Formula  Symmetry  Case  Method  γ_surf [J/m^2]
Sc6Mg2N  Fm-3m  (311) surface  r2SCAN  1.47
tetragonal In₄Sb₃Se  I4̄2m, no. 121  (101)-oriented surface, another cut  r2SCAN+rVV10  0.40
scheelite-type CaSeO₄  -  (114)-oriented surface  r2SCAN+rVV10  0.81
alpha-Zn2V2O7  C2/c  (001) surface  r2SCAN  0.68
monoclinic Sr₂ScNbO₆  P2₁/c, no. 14  (113̄)-oriented surface  r2SCAN+rVV10  1.55
Ru2FeSi  Fm-3m  (331) surface  PBEsol  2.78
half-Heusler TiNiSb  -  (110)-oriented surface, no spin  PBEsol  1.25
monoclinic LaY₇O₁₂  C2/c, no. 15  (011)-oriented surface  r2SCAN  1.00
tetragonal ordered Hg₀.₈Cd₀.₂Se  I4̄m2, no. 119  (100)-oriented surface  r2SCAN  0.23
cubic Zn₂Ge₃O₈  P4₃32, no. 212  (210)-oriented surface  r2SCAN  1.17
triclinic In₅PbSb₃Te  P1, no. 1  (21̄0)-oriented surface  r2SCAN+rVV10  0.49
hexagonal Ca₂Au₇Al₃  P6̄m2, no. 187  (112̄3)-oriented surface  r2SCAN  0.75